Simulation summary

formula	symmetry	functional	result
Cl6 Na2 Os1	R$\bar{3}$, No. 148	r²SCAN+rVV10 shifted to the HSE06 gap	refractive index at long wavelengths 1.98; electronic permittivity 3.94; refractive index at 589 nm 1.99; birefringence at long wavelengths 0.064; birefringence at 589 nm 0.355; onset of direct absorption at 1 per μm 1.66 eV
C1 F3 Na2 O3 Y1	Pbca, No. 61	r²SCAN shifted to the HSE06 gap	refractive index at long wavelengths 1.53; electronic permittivity 2.35; refractive index at 589 nm 1.54; birefringence at long wavelengths 0.079; birefringence at 589 nm 0.084; Abbe number 72
Br6 Cl1 Nb3 S1	P3m1, No. 156	r²SCAN+rVV10 shifted to the HSE06 gap	refractive index at long wavelengths 2.64; electronic permittivity 6.96; refractive index at 589 nm 2.72; birefringence at long wavelengths 0.358; birefringence at 589 nm 0.668; onset of direct absorption at 1 per μm 1.61 eV
Ho1 Pm2 Rb3 Se6	C2/m, No. 12	r²SCAN+rVV10 shifted to the HSE06 gap	refractive index at long wavelengths 2.27; electronic permittivity 5.17; refractive index at 589 nm 2.42; birefringence at long wavelengths 0.117; birefringence at 589 nm 0.164; Abbe number 10
K2 O9 Te4	P2$_1$/c, No. 14	r²SCAN shifted to the HSE06 gap	refractive index at long wavelengths 1.96; electronic permittivity 3.85; refractive index at 589 nm 2.02; birefringence at long wavelengths 0.166; birefringence at 589 nm 0.191; Abbe number 24
KPb2BiCl8	P2/m	r²SCAN+rVV10 shifted to the HSE06 gap	refractive index at long wavelengths 1.96; electronic permittivity 3.85; refractive index at 589 nm 2.03; birefringence at long wavelengths 0.049; birefringence at 589 nm 0.058; Abbe number 18
Ho1 Li3 Nd2 S6	C2/m, No. 12	r²SCAN shifted to the HSE06 gap	refractive index at long wavelengths 2.34; electronic permittivity 5.47; refractive index at 589 nm 2.47; birefringence at long wavelengths 0.102; birefringence at 589 nm 0.123; Abbe number 13
C8H5ClO3	P21/c	r²SCAN+rVV10 shifted to the HSE06 gap	refractive index at long wavelengths 1.88; electronic permittivity 3.54; refractive index at 589 nm 1.97; birefringence at long wavelengths 0.261; birefringence at 589 nm 0.292; Abbe number 11